Q: What does ωB97X-D3(BJ) give for gaseous ZrH(iPr)3⁻ (doublet, rearranged, anion of: hydridotriisopropylzirconium)?
A: The shortest Zr–H distance is 1.981 Å and the shortest Zr–C distance is 2.283 Å.